Computed values

Calculations on a neutral missing Cd atom (site 5 of 5) in MgCd5S6 (P3m1) (48 atoms per supercell, pure elements as reference) with PBEsol+D3 (remark: doubtful: it includes the strain energy of another functional's geometry) yield an E_form of 4.51 eV.
With DFT (PBEsol), we obtain for a neutral Se-on-Ag antisite in Rb2ThAg2Se4 (C2/m) (27 atoms per supercell, pure elements as reference) an E_form of 1.08 eV.
With MACE-MPA-0 (machine-learned potential), we obtain for a neutral missing Ge atom (next to 5 Ge, 4 Hf and 1 Ta) in Hf2TaGe6 (C222) (36 atoms per supercell, pure elements as reference) an E_form of 1.45 eV.
With hybrid DFT (HSE06), we obtain for a neutral P interstitial in InAl3P2As2 (Pm) (32-atom cell, from the pure elements) (remark: doubtful: it includes the strain energy of another functional's geometry) an E_form of 2.79 eV.
With rVV10, we obtain for a neutral Li interstitial in Ti2WMoTe8 (Pmm2) (24 atoms per supercell, pure elements as reference) an E_form of -1.15 eV.
Calculations on a neutral missing Cd atom in Cs3CdH5 (I4/mcm) (36 atoms per supercell, pure elements as reference) with revTPSS (remark: doubtful: it includes the strain energy of another functional's geometry) yield an E_form of 0.88 eV.
Calculations on a neutral Xe interstitial in CaLa3Se4 (Pm-3m) (32 atoms per supercell, pure elements as reference) with PET-OMAD-S (machine-learned potential) yield an E_form of 5.65 eV.
Calculations on a neutral missing Nb atom (site 1 of 2) in Ti2TaNbC2 (P3m1) (48 atoms per supercell, pure elements as reference) with DFT (r2SCAN) yield an E_form of 5.31 eV.
Calculations on a neutral missing Ge atom (next to 4 Ni, 1 Pd and 4 Rh) in RhPdNi2Ge2 (P4mm) (24 atoms per supercell, pure elements as reference) with hybrid DFT (HSE06) (remark: doubtful: it includes the strain energy of another functional's geometry) yield an E_form of 4.30 eV.
Calculations on a neutral missing Co atom (next to 4 Co, 1 Ir and 7 Ni) in IrCo6Ni5 (Cmmm) (36 atoms per supercell, pure elements as reference) with hybrid DFT (HSE06) (remark: doubtful: it includes the strain energy of another functional's geometry) yield an E_form of 1.20 eV.
Calculations on a neutral missing Pt atom (next to 10 Pt and 2 Te) in Pt8Te (I4/mmm) (27-atom simulation cell, Pt-rich chemical potentials) with PET-OMat-S (machine-learned potential) yield an E_form of 0.16 eV.
Calculations on a neutral missing Nb atom (site 1 of 4) in TaNb4CN4 (I4mm) (50 atoms per supercell, pure elements as reference) with DFT (r2SCAN) yield an E_form of 0.98 eV.